Formula & Space group & Case & Method & Remark & Result \\
\hline
Se1 V3 & I-42m, #121 & uniaxial strain ε = +4.5% along [001] & SCAN+rVV10 & - & density of states within about 0.4 eV of the Fermi level 0.821 states/eV per atom \\
ordered InSb0.5As0.5 & P-6m2, #187 & pressure: 1 GPa & DFT-HSE06 & - & density of states within about 0.4 eV of the Fermi level 0.338 states/eV per atom \\
Fe3 Ru1 Ti4 & I4/mmm, #139 & - & v2-sregTM & doubtful: the average over energy may be far from the value at the Fermi level itself, and can even change the other way & density of states within about 0.4 eV of the Fermi level 0.349 states/eV per atom \\
O4 Si1 W1 & Pmmm, #47 & ordered Pmm2 structure with 50% unlike-atom pairs & vdW-DF & - & density of states within about 0.4 eV of the Fermi level 0.347 states/eV per atom \\
ordered TaCoGe0.5Si0.5 & Pmc2_1, #26 & - & DFT-HSE06 & - & density of states within about 0.4 eV of the Fermi level 0.224 states/eV per atom \\
As1 Ni1 O3 & Pnma, #62 & - & DFT-PBEsol & not the ground state & density of states within about 0.4 eV of the Fermi level 0.371 states/eV per atom; spin polarisation near the Fermi level -7.62 %; largest spin moment on one atom 0.797 μB \\
La4SiSbSe2 & Imma & - & mBEEF & - & density of states within about 0.4 eV of the Fermi level 0.381 states/eV per atom \\
Ga1 Mg2 & P-62c, #190 & - & r²SCAN+rVV10 & - & density of states within about 0.4 eV of the Fermi level 0.313 states/eV per atom \\
C2 Hf3 Sb1 & P6_3/mmc, #194 & biaxial ε∥ = +0.75%, (0001) plane & BEEF-vdW & - & density of states within about 0.4 eV of the Fermi level 0.352 states/eV per atom; energy relative to the unstrained cell 1.724 meV/atom; mean in-plane stress, positive in tension 2.376 GPa \\
As2 Nb3 & P4/m, #83 & - & DFT (LDA) & - & density of states within about 0.4 eV of the Fermi level 0.595 states/eV per atom \\
ordered Zr0.5Ti0.5N & Cm, #8 & - & DFT-PBEsol & - & density of states within about 0.4 eV of the Fermi level 0.389 states/eV per atom; energy relative to the C2 order -8.519 meV/atom \\
Li1 Mn1 O1 Sb1 & Pmma, #51 & - & DFT-PBEsol & - & density of states within about 0.4 eV of the Fermi level 0.264 states/eV per atom; largest spin moment on one atom 2.808 μB \\
Al2PAs & P-3m1 & - & DFT (LDA) & - & density of states within about 0.4 eV of the Fermi level 0.204 states/eV per atom \\
Al6 As2 N3 Sb1 & Cm, #8 & - & DFT-PBEsol & doubtful & density of states within about 0.4 eV of the Fermi level 0.133 states/eV per atom \\
Fe3 Ni2 Pt1 & Pmma, #51 & - & rev-vdW-DF2 & - & density of states within about 0.4 eV of the Fermi level 0.843 states/eV per atom; spin polarisation near the Fermi level -28.99 %; largest spin moment on one atom 2.714 μB \\
Ge1 In4 S1 Te6 & P-3m1, #164 & - & OFR2 & - & density of states within about 0.4 eV of the Fermi level 0.306 states/eV per atom \\
In1 Mo3 O9 & P6mm, #183 & - & rVV10+SOC & - & density of states within about 0.4 eV of the Fermi level 0.277 states/eV per atom; largest spin moment on one atom 0.292 μB; largest orbital moment on one atom, in size 0.039 μB \\
Pt1 S8 Sn1 V2 & P2/m, #10 & - & HSE06+D3(BJ) & - & density of states within about 0.4 eV of the Fermi level 0.104 states/eV per atom; spin polarisation near the Fermi level 43.02 %; largest spin moment on one atom 1.192 μB \\
Mn1 Se4 Ta2 & C2/m, #12 & UUD spin structure & DFT-r2SCAN & - & density of states within about 0.4 eV of the Fermi level 0.284 states/eV per atom; spin polarisation near the Fermi level 4.63 %; largest spin moment on one atom 4.294 μB; energy relative to the parallel start -19.32 meV per Mn atom \\
C5 Ge1 Si5 Sn1 & Pmm2, #25 & - & TM & - & density of states within about 0.4 eV of the Fermi level 0.127 states/eV per atom \\
Mo2 U1 & Cmcm, #63 & - & DFT-PBEsol & - & density of states within about 0.4 eV of the Fermi level 1.878 states/eV per atom \\
Co1 Pd2 & Cmcm, #63 & ↑↑↓↓ spin order & DFT-r2SCAN & - & density of states within about 0.4 eV of the Fermi level 0.792 states/eV per atom; largest spin moment on one atom 2.288 μB; energy relative to the parallel start 80.41 meV per Co atom \\
HfTiZr2O2 & P1 & at 4.5 GPa & DFT-HSE06 & - & density of states within about 0.4 eV of the Fermi level 0.240 states/eV per atom \\
Al6 Ni5 & Immm, #71 & biaxial ε∥ = -1%, (001) plane & DFT-r2SCAN & - & density of states within about 0.4 eV of the Fermi level 0.389 states/eV per atom; energy relative to the unstrained cell 2.780 meV/atom; mean in-plane stress, positive in tension -3.544 GPa \\